* Cu1 Ir1 La2 Mg4 (#38), neutral Irᵢ, 24 atoms per supercell: PBEsol near-Fermi-level density of states (DOS, window half-width ≈ 0.4 eV) 0.558 states/eV per atom
* Cu4 Mg3 Zr1 (#166): mBEEF near-Fermi-level density of states (DOS, window half-width ≈ 0.4 eV) 0.420 states/eV per atom